At the PBEsol level, CoNiPd2 in P-6m2 (in the unit cell of Fe2CoNi) shows a mean Fermi velocity of 3.412 10⁵ m/s, a largest spin moment on one atom of 1.752 μB, a Drude plasma energy (mean over directions) of 7.175 eV, a Drude plasma energy (in the basal plane) of 7.484 eV, a Drude plasma energy (along c) of 6.510 eV and a resistivity times mean free path, ρλ (mean over directions) of 5.070 10⁻¹⁶ Ω m².

According to r2SCAN, Br4Cs2Zn in Pnma ([010] axis strained uniaxially by +0.5%) has a computed smallest direct gap of 4.551 eV.